Relaxed structures from a DFT study of these cases:
- an N vacancy with added H near the interface of Si3N4 on the polar faces of GaN
- an N vacancy near the interface of Si3N4 on the polar faces of GaN

They can include metastable forms and reference structures, such as a clean host or a free molecule. Learned potentials proposed many of the starting structures, and made any amorphous part.

A periodic cell (Ga75H22N145Si50, charge +2), relaxed in HSE06:
292
Lattice="11.4786 0 0 -0.4415 11.4701 0 -0.2932 -0.2245 23.9293" pbc="T T T"
H 7.127 10.411 0.025
N 0.023 6.582 0.535
N 9.996 1.286 0.617
N 6.617 2.078 0.656
N 0.703 3.471 0.692
N 9.101 4.473 0.732
N 6.131 5.082 0.817
N 3.041 5.784 0.835
N 2.115 8.857 0.835
N 10.489 9.682 0.793
N 4.253 11.049 0.792
N 1.645 0.48 0.855
N 3.992 2.699 0.894
N 8.279 7.442 0.923
N 5.223 8.113 0.91
N 7.336 10.488 1.011
Ga 8.577 2.589 1.236
Ga 2.578 4.043 1.275
Ga 10.122 7.847 1.341
Ga 0.279 1.741 1.446
Ga 10.946 4.846 1.392
Ga 4.708 6.313 1.437
Ga 1.751 7.004 1.372
Ga 0.79 10.139 1.416
Ga 9.149 10.975 1.396
Ga 6.418 0.298 1.489
Ga 3.416 0.942 1.484
Ga 7.826 5.677 1.523
Ga 3.86 9.321 1.534
Ga 6.95 8.673 1.567
Ga 5.642 3.421 1.715
N 8.674 2.519 3.226
N 2.531 3.987 3.297
N 10.935 4.811 3.31
N 1.657 7.09 3.342
N 10.085 7.857 3.302
N 0.78 10.15 3.344
N 9.164 10.941 3.334
N 6.476 0.247 3.407
N 3.412 0.951 3.403
N 0.306 1.734 3.357
N 7.84 5.595 3.423
N 4.775 6.333 3.397
N 3.864 9.376 3.435
N 6.959 8.641 3.466
N 5.63 3.313 3.553
Ga 1.637 0.453 4.045
Ga 10.017 1.253 4
Ga 0.788 3.523 3.994
Ga 9.166 4.285 3.982
Ga 2.982 5.785 3.966
Ga -0.088 6.592 4.012
Ga 8.327 7.38 4.046
Ga 2.08 8.856 4.041
Ga 10.493 9.651 3.998
Ga 7.397 10.444 4.043
Ga 6.965 2.006 4.07
Ga 3.819 2.751 4.061
Ga 6.08 5.115 4.123
Ga 5.189 8.098 4.086
Ga 4.289 11.165 4.088
N 10.051 1.236 5.946
N 0.786 3.51 5.938
N 9.182 4.272 5.923
N 2.992 5.793 5.93
N -0.099 6.578 5.949
N 10.501 9.653 5.938
N 1.654 0.456 5.979
N 6.974 1.987 5.989
N 3.859 2.743 5.99
N 6.089 5.055 6.024
N 8.317 7.36 5.971
N 5.195 8.1 6.004
N 2.093 8.874 5.972
N 7.412 10.423 5.973
N 4.307 11.166 6.01
Ga 6.521 0.204 6.647
Ga 0.344 1.739 6.635
Ga 8.736 2.502 6.623
Ga 5.631 3.256 6.628
Ga 2.542 4.027 6.627
Ga 10.953 4.785 6.593
Ga 7.87 5.566 6.596
Ga 4.739 6.311 6.636
Ga 1.682 7.073 6.596
Ga 10.081 7.879 6.618
Ga 6.972 8.627 6.607
Ga 3.861 9.371 6.632
Ga 0.777 10.145 6.65
Ga 9.182 10.915 6.622
Ga 3.414 0.968 6.658
N 10.975 4.781 8.535
N 7.866 5.562 8.517
N 1.7 7.073 8.529
N 6.978 8.62 8.536
N 6.522 0.185 8.584
N 3.426 0.959 8.594
N 0.367 1.722 8.594
N 8.738 2.493 8.555
N 5.641 3.233 8.562
N 2.557 4.012 8.569
N 4.764 6.285 8.566
N 10.094 7.897 8.555
N 3.875 9.35 8.558
N 0.798 10.139 8.601
N 9.193 10.903 8.57
Ga 9.191 4.298 9.144
Ga -0.07 6.59 9.146
Ga 8.32 7.35 9.143
Ga 10.067 1.219 9.206
Ga 6.968 1.973 9.208
Ga 3.876 2.744 9.245
Ga 6.111 5.014 9.179
Ga 2.995 5.791 9.223
Ga 5.217 8.075 9.166
Ga 2.119 8.841 9.225
Ga 7.424 10.389 9.21
Ga 4.295 11.129 9.207
Ga 1.686 0.435 9.297
Ga 0.815 3.506 9.255
Ga 10.527 9.671 9.298
N 10.052 1.228 11.135
N 9.194 4.329 11.055
N 6.137 4.966 11.123
N -0.064 6.615 11.06
N 8.34 7.363 11.05
N 5.245 8.026 11.094
N 4.266 11.07 11.133
N 6.977 1.943 11.163
N 3.888 2.738 11.188
N 0.825 3.512 11.243
N 3.004 5.782 11.161
N 2.148 8.802 11.167
N 7.418 10.378 11.166
N 1.707 0.411 11.269
N 10.546 9.726 11.318
Ga 6.464 0.138 11.733
Ga 8.759 2.552 11.687
Ga 10.955 4.848 11.658
Ga 7.868 5.607 11.731
Ga 4.796 6.231 11.732
Ga 10.091 7.879 11.739
Ga 6.995 8.57 11.723
Ga 0.34 1.696 11.848
Ga 5.658 3.199 11.794
Ga 1.67 7.03 11.819
Ga 3.926 9.255 11.768
Ga 3.48 0.944 11.884
Ga 2.604 4.034 11.943
Ga 9.116 10.985 11.871
Ga 0.936 10.076 11.988
H 0.183 1.514 13.392
H 3.745 1.101 13.462
N 8.91 2.938 13.529
N 6.099 -0.021 13.566
N 10.804 5.159 13.59
N 8.096 5.753 13.644
N 5.041 6.059 13.625
N 10.017 7.78 13.633
N 7.004 8.256 13.612
N 1.417 7.083 13.743
N 2.975 4.243 13.818
N 4.099 8.62 13.751
N 9.013 -0.031 13.907
N 5.59 3.099 13.889
N 1.676 9.76 13.889
H -0.004 4.5 14.005
H 6.564 3.346 14.094
Si 9.156 4.542 14.081
H 4.288 9.559 14.13
Si 8.422 7.389 14.155
Si 5.528 7.565 14.215
Si -0.203 6.794 14.259
H 0.484 2.664 14.425
Si 4.576 4.611 14.383
H 9.331 10.945 14.428
Si 2.429 8.273 14.469
Si 5.621 1.311 14.6
Si 6.963 11.149 14.623
Si 8.832 1.692 14.673
N 0.591 3.362 15.163
Si 1.01 10.554 15.162
N 7.274 1.344 15.29
Si 2.208 3.876 15.286
N 1.618 0.762 15.422
N 10.765 10.578 15.468
N 9.224 4.276 15.746
N 10.14 1.798 15.797
N 4.688 0.444 15.932
N 3.395 2.714 15.88
N 5.729 7.617 15.931
N 8.493 7.831 15.862
N 6.613 10.157 15.947
N -0.369 6.735 16.007
Si -0.043 0.754 16.052
N 4.721 4.803 16.122
Si 10.636 3.408 16.153
N 2.842 7.989 16.172
Si 3.057 1.146 16.289
H 9.069 5.065 16.356
N 1.975 5.215 16.417
Si 7.068 8.571 16.445
N 1.326 9.981 16.82
Si 9.837 7.543 16.878
Si 4.404 7.895 16.914
Si 5.293 10.842 16.936
Si 4.551 3.315 17.012
H 6.437 2.038 17.118
Si 0.515 5.706 17.142
Si -0.348 10.151 17.114
Si 3.457 5.358 17.23
N 4.262 9.546 17.54
N 11.09 4.168 17.601
Si 2.526 9.128 17.578
N -0.122 0.276 17.72
N 5.705 2.342 17.765
H 6.83 6.06 17.873
N 10.356 8.902 17.873
N 2.614 1.304 17.953
N 9.438 6.41 18.091
N 4.073 6.67 18.127
N 6.847 0.103 18.208
N 3.507 3.964 18.239
N 7.139 8.775 18.162
H 2.043 0.556 18.31
N 0.641 6.71 18.576
Si 7.968 5.998 18.805
H 8.705 2.108 18.939
Si 7.441 10.378 18.865
Si 2.728 2.669 18.988
Si 10.071 3.876 19.017
N 9.702 2.188 19.099
Si 10.556 0.694 19.154
Si 5.908 1.267 19.186
N 2.107 8.82 19.346
N 8.379 4.43 19.361
Si 10.611 6.488 19.364
N 9.085 10.714 19.413
Si 10.167 9.307 19.566
Si 6.561 8.138 19.714
Si 4.299 6.258 19.832
Si 1.63 7.211 19.931
N 4.991 -0.079 20.027
N 1.37 2.931 20.073
N 10.964 4.94 20.059
N 3.901 2.269 20.163
N 5.431 4.891 20.224
N 2.587 5.808 20.299
N 7.552 6.872 20.26
N 9.961 7.784 20.288
N 4.952 7.929 20.266
N 6.734 9.772 20.333
N 6.49 2.472 20.414
Si 7.128 4.094 20.456
N 2.165 0.294 20.641
Si 1.144 4.571 20.61
N 0.003 9.897 20.6
Si 1.764 10.037 20.598
Si 0.757 1.337 20.672
Si 4.972 3.333 20.812
Si 4.841 9.723 20.797
Si 3.791 0.748 20.898
H -0.428 10.499 21.294
Si 8.767 7.382 21.454
H 0.14 8.081 21.53
H 7.935 0.869 21.57
N 0.728 7.249 21.568
N 3.182 9.835 21.709
Si 7.347 10.052 21.94
N 8.553 0.25 22.11
N 7.322 4.494 22.179
N 0.09 1.485 22.305
N 0.726 4.594 22.308
N 9.581 6.032 22.364
N 8.302 8.732 22.358
N 5.607 10.059 22.431
N 4.812 3.54 22.514
N 4.258 0.865 22.557
N 9.756 3.076 22.552
Si -0.134 6.11 22.638
H 5.312 6.188 22.615
Si 9.777 1.323 22.766
Si 0.006 3.156 22.899
Si 8.853 4.507 22.883
Si 5.814 4.85 22.972
Si 4.112 10.698 22.968
Si 4.789 2.154 23.48
H 1.898 8.618 23.746
H 10.073 9.414 23.706
H 1.321 0.35 23.766
H 7.94 7.378 23.84
H 4.96 7.939 23.821

A periodic cell (Ga75H22N145Si50, charge +1, net moment 1 μB), relaxed in HSE06:
292
Lattice="11.4786 0 0 -0.4415 11.4701 0 -0.2932 -0.2245 23.9293" pbc="T T T"
H 7.261 10.301 0.019
N 10.16 1.223 0.403
N 0.055 6.608 0.516
N 0.8 3.491 0.688
N 9.203 4.412 0.683
N 1.734 0.45 0.777
N 7.026 1.967 0.807
N 6.178 5.009 0.768
N 3.047 5.75 0.759
N 2.191 8.851 0.821
N 10.568 9.638 0.77
N 4.326 11.081 0.794
N 3.955 2.72 0.9
N 8.334 7.371 0.92
N 5.274 8.07 0.892
N 7.428 10.398 1.007
Ga 0.418 1.648 1.327
Ga 8.766 2.493 1.254
Ga 9.242 10.961 1.309
Ga 2.608 4.048 1.414
Ga 10.998 4.827 1.366
Ga 4.751 6.251 1.386
Ga 1.805 7.026 1.355
Ga 10.158 7.847 1.352
Ga 0.875 10.197 1.359
Ga 6.554 0.276 1.459
Ga 3.412 0.904 1.454
Ga 5.785 3.201 1.465
Ga 7.886 5.585 1.477
Ga 3.937 9.332 1.502
Ga 7.009 8.61 1.561
N 0.375 1.729 3.3
N 8.822 2.501 3.263
N 11.002 4.812 3.288
N 1.717 7.079 3.323
N 10.133 7.841 3.303
N 0.838 10.127 3.332
N 9.237 10.931 3.285
N 6.553 0.197 3.404
N 3.492 0.945 3.397
N 5.694 3.267 3.398
N 2.585 3.995 3.358
N 7.902 5.553 3.386
N 4.816 6.305 3.353
N 3.927 9.36 3.413
N 7.017 8.605 3.461
Ga 1.702 0.447 3.985
Ga 10.113 1.229 3.984
Ga 7.043 1.99 3.978
Ga 3.923 2.734 4.015
Ga 0.826 3.494 3.98
Ga 9.24 4.263 3.971
Ga 6.123 5.042 4.027
Ga 3.037 5.792 3.979
Ga -0.029 6.584 3.994
Ga 8.375 7.339 4.022
Ga 2.137 8.858 4.01
Ga 10.556 9.647 3.966
Ga 7.472 10.421 4.009
Ga 5.241 8.072 4.052
Ga 4.363 11.155 4.058
N 10.109 1.218 5.944
N 7.026 1.982 5.938
N 0.825 3.502 5.932
N 9.234 4.27 5.92
N 3.034 5.796 5.935
N -0.051 6.572 5.939
N 10.545 9.643 5.923
N 1.702 0.453 5.95
N 3.916 2.741 5.963
N 6.129 5.036 5.961
N 8.359 7.342 5.956
N 5.238 8.087 5.983
N 2.14 8.867 5.955
N 7.468 10.408 5.956
N 4.357 11.155 5.996
Ga 6.574 0.202 6.603
Ga 3.461 0.963 6.617
Ga 0.393 1.726 6.619
Ga 8.782 2.489 6.586
Ga 5.687 3.242 6.589
Ga 2.589 4.016 6.596
Ga 10.997 4.782 6.584
Ga 7.902 5.549 6.563
Ga 4.794 6.295 6.603
Ga 1.723 7.078 6.587
Ga 10.121 7.872 6.594
Ga 7.015 8.619 6.577
Ga 3.906 9.364 6.607
Ga 0.822 10.146 6.616
Ga 9.23 10.905 6.607
N 8.769 2.493 8.536
N 5.675 3.233 8.539
N 11.002 4.786 8.534
N 7.89 5.559 8.499
N 4.794 6.283 8.546
N 1.724 7.082 8.527
N 10.118 7.898 8.543
N 7.003 8.621 8.519
N 3.899 9.351 8.546
N 6.557 0.189 8.561
N 3.455 0.963 8.57
N 0.397 1.724 8.588
N 2.585 4.014 8.551
N 0.825 10.144 8.584
N 9.223 10.904 8.567
Ga 9.215 4.296 9.129
Ga -0.047 6.595 9.138
Ga 8.343 7.35 9.12
Ga 5.24 8.077 9.142
Ga 10.095 1.223 9.194
Ga 7.001 1.975 9.188
Ga 3.906 2.746 9.214
Ga 0.841 3.51 9.238
Ga 6.136 5.012 9.157
Ga 3.019 5.794 9.2
Ga 2.14 8.853 9.217
Ga 7.45 10.392 9.19
Ga 4.327 11.136 9.175
Ga 1.715 0.438 9.276
Ga 10.554 9.673 9.28
N 8.346 7.372 11.037
N 10.067 1.239 11.135
N 9.203 4.334 11.053
N 6.145 4.978 11.109
N 3.006 5.797 11.146
N -0.059 6.63 11.058
N 5.247 8.038 11.079
N 4.283 11.085 11.111
N 6.996 1.956 11.158
N 3.899 2.753 11.17
N 0.832 3.525 11.233
N 2.146 8.828 11.175
N 7.43 10.388 11.161
N 1.721 0.423 11.257
N 10.555 9.736 11.314
Ga 6.477 0.152 11.721
Ga 8.776 2.559 11.701
Ga 10.964 4.862 11.653
Ga 7.876 5.616 11.715
Ga 4.8 6.241 11.707
Ga 10.091 7.892 11.734
Ga 6.998 8.579 11.708
Ga 3.931 9.274 11.745
Ga 0.358 1.708 11.844
Ga 5.669 3.212 11.775
Ga 1.675 7.048 11.816
Ga 3.494 0.957 11.856
Ga 2.606 4.046 11.923
Ga 9.129 10.996 11.858
Ga 0.929 10.102 12
H 3.755 1.114 13.446
H 0.221 1.519 13.39
N 6.094 0 13.557
N 8.94 2.946 13.557
N 10.795 5.192 13.59
N 8.082 5.764 13.633
N 5.008 6.081 13.607
N 9.986 7.809 13.633
N 6.972 8.265 13.6
N 1.391 7.13 13.74
N 4.048 8.666 13.744
N 2.941 4.259 13.808
N 9.01 -0.001 13.946
N 5.564 3.121 13.88
H -0.018 4.53 14.012
N 1.558 9.816 13.962
H 6.533 3.37 14.105
Si 9.153 4.566 14.082
H 4.261 9.601 14.122
Si 8.391 7.404 14.151
Si 5.482 7.593 14.193
Si -0.226 6.831 14.261
Si 4.542 4.632 14.365
H 0.439 2.651 14.473
Si 2.372 8.338 14.482
H 9.307 10.971 14.489
Si 5.585 1.327 14.584
Si 6.947 11.178 14.63
Si 8.823 1.713 14.719
N 0.545 3.39 15.17
N 7.242 1.371 15.294
Si 2.166 3.897 15.277
Si 0.889 10.596 15.256
N 1.51 0.801 15.536
N 10.663 10.639 15.676
N 9.209 4.327 15.753
N 4.638 0.458 15.916
N 10.087 1.835 15.918
N 3.344 2.729 15.875
N 5.673 7.639 15.907
N 8.454 7.843 15.864
N 6.576 10.171 15.938
N -0.393 6.785 16.017
N 4.685 4.819 16.102
Si 10.609 3.457 16.183
N 2.786 8.046 16.177
Si -0.117 0.797 16.279
Si 3.007 1.166 16.312
H 9.043 5.119 16.357
N 1.94 5.25 16.403
Si 7.018 8.578 16.434
Si 9.8 7.579 16.893
Si 4.356 7.927 16.898
N 1.277 10.028 16.9
Si 5.251 10.861 16.922
Si 4.511 3.333 16.995
H 6.378 2.035 17.084
Si 0.492 5.756 17.149
Si 3.427 5.382 17.21
Si -0.373 10.19 17.293
N 4.232 9.57 17.538
N 11.074 4.215 17.629
Si 2.501 9.175 17.609
N 5.654 2.345 17.736
H 6.824 6.042 17.828
N 10.302 8.902 17.938
N -0.16 0.303 18.005
N 2.573 1.321 17.976
N 9.415 6.43 18.097
N 4.035 6.695 18.103
N 6.794 0.113 18.192
N 3.471 3.993 18.225
N 7.052 8.754 18.151
H 1.909 0.639 18.315
H 8.724 2.175 18.622
N 0.618 6.739 18.603
Si 7.936 6.005 18.79
Si 7.325 10.349 18.868
Si 2.691 2.696 18.979
N 9.63 2.212 19.078
Si 10.063 3.889 19.052
Si 5.856 1.275 19.171
Si 10.304 0.667 19.384
N 8.382 4.45 19.351
Si 10.578 6.512 19.38
N 2.087 8.888 19.364
N 8.936 10.649 19.467
Si 10.091 9.294 19.628
Si 6.474 8.123 19.713
Si 4.287 6.277 19.808
Si 1.609 7.296 19.939
N 4.912 -0.069 19.983
N 3.866 2.291 20.136
N 1.356 3.028 20.065
N 5.442 4.919 20.148
N 10.961 4.967 20.108
N 7.495 6.873 20.238
N 2.563 5.87 20.291
N 9.912 7.768 20.327
N 4.87 7.915 20.276
N 6.597 9.75 20.31
N 6.429 2.489 20.359
Si 7.137 4.053 20.43
Si 1.176 4.682 20.532
N -0.054 9.907 20.591
Si 1.68 10.121 20.631
N 2.068 0.407 20.732
Si 4.943 3.383 20.744
Si 4.744 9.737 20.802
Si 3.744 0.761 20.875
N 10.858 0.901 21.094
H -0.444 10.707 21.103
Si 0.951 1.67 21.178
Si 8.683 7.38 21.451
H 0.164 8.212 21.537
N 0.704 7.344 21.576
N 3.109 9.91 21.699
Si 7.223 10.067 21.907
N 8.283 0.261 22.154
N 7.379 4.357 22.157
N 0.85 4.776 22.333
N 8.191 8.738 22.309
N 4.67 3.679 22.416
N 9.553 6.022 22.353
N 5.508 10.091 22.408
H 7.48 0.787 22.512
N 4.177 0.953 22.523
Si 9.71 1.233 22.465
N 9.991 3.04 22.462
H 5.537 6.186 22.582
Si -0.206 6.257 22.647
Si 8.942 4.41 22.846
Si 0.242 3.15 22.894
Si 5.867 4.794 22.949
H 1.712 4.979 22.886
Si 4.066 10.809 22.982
Si 3.697 2.464 23.116
H 1.971 8.632 23.731
H 10.194 9.398 23.682
H 7.982 7.308 23.842
H 5.023 7.922 23.805

A periodic cell (Ga75H22N145Si50), relaxed in HSE06:
292
Lattice="11.4786 0 0 -0.4415 11.4701 0 -0.2932 -0.2245 23.9293" pbc="T T T"
H 7.303 10.306 0.027
N 10.163 1.211 0.406
N 0.073 6.602 0.533
N 0.798 3.477 0.681
N 9.219 4.417 0.684
N 1.754 0.451 0.791
N 7.04 1.974 0.827
N 6.211 5.02 0.784
N 2.209 8.852 0.828
N 10.587 9.638 0.779
N 4.341 11.081 0.805
N 3.988 2.726 0.921
N 3.101 5.769 0.857
N 8.357 7.379 0.934
N 5.3 8.078 0.912
N 7.448 10.403 1.017
Ga 8.788 2.5 1.244
Ga 0.428 1.654 1.309
Ga 1.824 7.02 1.348
Ga 10.19 7.836 1.346
Ga 9.262 10.963 1.314
Ga 2.611 4.058 1.379
Ga 11.024 4.827 1.359
Ga 4.793 6.259 1.423
Ga 0.894 10.198 1.362
Ga 6.568 0.279 1.459
Ga 3.432 0.913 1.458
Ga 5.805 3.216 1.481
Ga 7.917 5.59 1.485
Ga 3.953 9.331 1.509
Ga 7.034 8.617 1.569
N 0.387 1.728 3.301
N 8.837 2.503 3.269
N 11.017 4.812 3.292
N 1.728 7.087 3.336
N 10.149 7.844 3.308
N 0.853 10.13 3.34
N 9.253 10.932 3.295
N 6.567 0.199 3.411
N 3.507 0.947 3.406
N 5.713 3.274 3.416
N 2.595 3.991 3.353
N 7.923 5.557 3.398
N 4.849 6.312 3.39
N 3.942 9.362 3.423
N 7.036 8.611 3.472
Ga 1.714 0.452 3.979
Ga 10.129 1.232 3.982
Ga 7.059 1.993 3.977
Ga 3.933 2.742 4.01
Ga 0.842 3.495 3.972
Ga 9.26 4.264 3.972
Ga 6.147 5.045 4.042
Ga 3.051 5.791 3.958
Ga -0.014 6.584 3.993
Ga 8.393 7.343 4.025
Ga 2.15 8.858 4.013
Ga 10.571 9.646 3.966
Ga 7.488 10.426 4.012
Ga 5.259 8.08 4.064
Ga 4.376 11.158 4.06
N 10.119 1.22 5.949
N 7.036 1.983 5.943
N 0.835 3.503 5.934
N 9.245 4.272 5.927
N 3.044 5.798 5.931
N -0.042 6.574 5.945
N 10.555 9.645 5.928
N 1.711 0.455 5.952
N 3.926 2.744 5.966
N 6.143 5.037 5.977
N 8.37 7.345 5.964
N 5.25 8.093 5.996
N 2.151 8.871 5.962
N 7.478 10.412 5.963
N 4.367 11.158 6.002
Ga 6.583 0.205 6.604
Ga 3.469 0.967 6.614
Ga 0.403 1.729 6.616
Ga 8.792 2.49 6.586
Ga 5.696 3.243 6.589
Ga 2.599 4.02 6.591
Ga 11.008 4.782 6.582
Ga 7.915 5.552 6.566
Ga 4.801 6.297 6.6
Ga 1.734 7.078 6.582
Ga 10.132 7.874 6.595
Ga 7.026 8.623 6.581
Ga 3.914 9.369 6.61
Ga 0.832 10.149 6.614
Ga 9.241 10.908 6.607
N 8.774 2.494 8.539
N 5.68 3.234 8.542
N 11.007 4.787 8.536
N 7.896 5.562 8.503
N 4.798 6.285 8.547
N 1.729 7.084 8.527
N 10.124 7.902 8.546
N 7.008 8.625 8.524
N 3.903 9.354 8.55
N 6.561 0.192 8.565
N 3.46 0.966 8.571
N 0.402 1.726 8.59
N 2.59 4.016 8.551
N 0.829 10.146 8.585
N 9.227 10.906 8.57
Ga 9.22 4.298 9.127
Ga -0.041 6.598 9.135
Ga 8.348 7.353 9.12
Ga 5.243 8.078 9.141
Ga 10.1 1.225 9.193
Ga 7.004 1.977 9.189
Ga 3.91 2.749 9.214
Ga 0.847 3.512 9.237
Ga 6.14 5.014 9.155
Ga 3.023 5.796 9.198
Ga 2.144 8.855 9.216
Ga 7.454 10.395 9.192
Ga 4.33 11.139 9.176
Ga 1.72 0.44 9.275
Ga 10.559 9.676 9.281
N 8.344 7.376 11.035
N 10.066 1.24 11.135
N 9.203 4.337 11.051
N 6.144 4.98 11.108
N 3.005 5.799 11.146
N -0.06 6.632 11.056
N 5.244 8.04 11.079
N 4.282 11.087 11.113
N 6.994 1.958 11.159
N 3.9 2.755 11.17
N 0.832 3.526 11.234
N 2.144 8.83 11.175
N 7.428 10.391 11.164
N 1.721 0.424 11.254
N 10.555 9.74 11.315
Ga 6.475 0.155 11.726
Ga 8.775 2.561 11.697
Ga 10.963 4.865 11.652
Ga 7.874 5.62 11.711
Ga 4.798 6.242 11.709
Ga 10.089 7.895 11.731
Ga 6.994 8.581 11.706
Ga 3.929 9.275 11.746
Ga 0.358 1.708 11.842
Ga 5.668 3.214 11.78
Ga 1.673 7.051 11.816
Ga 3.492 0.96 11.858
Ga 2.606 4.048 11.925
Ga 9.126 10.998 11.863
Ga 0.929 10.104 12.004
H 3.736 1.115 13.446
H 0.223 1.509 13.386
N 8.929 2.949 13.549
N 6.085 0.007 13.56
N 10.786 5.197 13.583
N 8.073 5.77 13.627
N 5.002 6.082 13.609
N 9.975 7.814 13.628
N 6.96 8.268 13.595
N 1.381 7.137 13.736
N 4.038 8.668 13.741
N 2.937 4.263 13.808
N 9 -0.001 13.944
N 5.557 3.123 13.883
H -0.028 4.536 14.01
N 1.553 9.822 13.961
H 6.526 3.371 14.11
Si 9.144 4.57 14.075
Si 8.38 7.41 14.148
H 4.252 9.601 14.123
Si 5.472 7.595 14.194
Si -0.237 6.836 14.259
Si 4.535 4.635 14.372
H 0.44 2.65 14.456
Si 2.362 8.342 14.484
H 9.299 10.976 14.491
Si 5.577 1.33 14.594
Si 6.937 11.18 14.634
Si 8.814 1.716 14.714
N 0.537 3.395 15.147
N 7.236 1.374 15.295
Si 2.158 3.902 15.276
Si 0.884 10.6 15.258
N 1.503 0.805 15.541
N 9.195 4.325 15.741
N 10.657 10.643 15.666
N 4.626 0.461 15.917
N 10.085 1.837 15.899
N 3.332 2.73 15.873
N 5.658 7.644 15.904
N 8.439 7.853 15.854
N 6.561 10.173 15.939
N -0.409 6.788 16.006
N 4.672 4.819 16.108
Si 10.603 3.458 16.164
N 2.773 8.05 16.174
Si -0.127 0.798 16.276
Si 2.995 1.172 16.326
H 9.037 5.113 16.352
N 1.928 5.255 16.396
Si 7.002 8.579 16.437
Si 9.785 7.583 16.884
Si 4.34 7.927 16.9
N 1.265 10.027 16.899
Si 5.234 10.861 16.927
Si 4.492 3.335 17.005
H 6.361 2.036 17.095
Si 0.478 5.759 17.148
Si 3.409 5.383 17.219
Si -0.388 10.193 17.289
N 4.215 9.571 17.536
N 11.063 4.216 17.601
Si 2.482 9.172 17.622
N 5.631 2.341 17.741
H 6.796 6.064 17.827
N 10.278 8.91 17.923
N -0.178 0.307 17.995
N 2.565 1.331 17.99
N 9.39 6.436 18.078
N 4.021 6.698 18.102
N 6.772 0.111 18.194
N 3.45 3.991 18.226
N 7.029 8.75 18.15
H 1.909 0.643 18.331
H 8.672 2.184 18.644
N 0.597 6.761 18.581
Si 7.915 6.011 18.782
Si 7.301 10.344 18.868
N 9.605 2.217 19.039
Si 2.664 2.709 19.005
Si 10.037 3.897 19.02
Si 5.837 1.275 19.181
N 8.346 4.445 19.313
Si 10.271 0.672 19.367
Si 10.559 6.515 19.361
N 2.073 8.889 19.367
N 8.911 10.65 19.446
Si 10.071 9.296 19.617
Si 6.458 8.114 19.721
Si 4.249 6.271 19.82
Si 1.588 7.286 19.944
N 4.888 -0.06 19.99
N 1.311 3.023 20.06
N 5.42 4.921 20.15
N 10.918 4.975 20.051
N 3.835 2.308 20.173
N 7.487 6.869 20.238
N 2.539 5.866 20.276
N 9.892 7.772 20.31
N 4.852 7.912 20.277
N 6.579 9.746 20.311
N 6.419 2.492 20.355
Si 7.123 4.064 20.422
Si 1.111 4.668 20.606
N -0.074 9.918 20.568
Si 1.658 10.125 20.638
N 2.043 0.414 20.766
Si 4.938 3.387 20.762
Si 4.724 9.731 20.806
Si 3.721 0.765 20.9
N 10.81 0.89 21.069
H -0.469 10.721 21.072
Si 0.888 1.676 21.174
Si 8.689 7.366 21.461
H 0.11 8.171 21.52
N 0.69 7.333 21.556
N 3.095 9.915 21.703
Si 7.208 10.053 21.91
N 7.386 4.38 22.143
N 8.259 0.246 22.161
N 0.735 4.733 22.302
N 8.182 8.731 22.308
N 4.737 3.669 22.442
N 9.561 6.032 22.365
N 5.496 10.068 22.412
H 7.451 0.778 22.494
N 4.197 0.945 22.537
Si 9.681 1.233 22.458
N 9.93 3.01 22.467
H 2.423 2.748 22.635
Si -0.152 6.183 22.646
H 5.544 6.197 22.601
Si 8.948 4.417 22.834
Si 0.207 3.197 22.865
Si 5.893 4.807 22.961
Si 4.069 10.806 22.988
Si 3.775 2.466 23.144
H 1.987 8.633 23.738
H 10.219 9.4 23.69
H 5.046 7.917 23.824
H 8.005 7.306 23.854
